r²SCAN+rVV10 gives a Cl atom (in Cl3HMoO2; bonded to Mo; accepting 2 H bonds from O; one of 2 alike) of the adsorbed product of the step O-MoCl4* + H2O2 → O-MoCl3(OOH)* + HCl (earlier: MoCl5 binds at O-H and loses Cl as HCl) on α-cristobalite SiO2(101) with 4.9 single silanols per nm² (coverage 0.61 per nm²) (remark: the product may have lower forms) a length of the Cl–Mo bond of 2.44 Å, a closest H···acceptor contact distance in hydrogen bonds received from O–H groups of 2.18 Å and a vertical distance above the highest heavy atom of the adsorbate-free surface of 1.7 Å.
r²SCAN+rVV10 gives a Cl atom (in ClMoO2; bonded to Mo) of the adsorbed product of the step MoO2Cl2 → MoO2Cl* + Cl* on clean, distorted cubic TaN(100) surface (0.65 nm⁻² coverage) (remark: the thin slab distorts; the surface is metastable, as it has a lower form; the program warned about the relaxation's electronic state; the product may have lower forms) a length of the Cl–Mo bond of 2.27 Å and a vertical distance above the highest heavy atom of the adsorbate-free surface of 3.5 Å.
r²SCAN+rVV10 predicts that a Cl atom (bonded to Mo) of intact adsorbed MoOCl4 on bare Co(0001) (coverage 1.19 per nm²) (remark: at best metastable, as a reacted form is lower) has a length of the Cl–Mo bond of 2.31 Å and a vertical distance above the highest heavy atom of the adsorbate-free surface of 4.4 Å.
r²SCAN+rVV10 gives a Cl atom (bonded to Mo, and to Ge of the surface; one of 4 alike) of intact adsorbed MoOCl4 on bare Ge(100), with buckled dimers (p(2×2)) (coverage 0.78 per nm²) (remark: at best metastable, as a reacted form is lower) a length of the Cl–Mo bond of 2.46 Å, a Cl–Ge bond length to the surface of 2.43 Å and a vertical distance above the highest heavy atom of the adsorbate-free surface of 1.3 Å.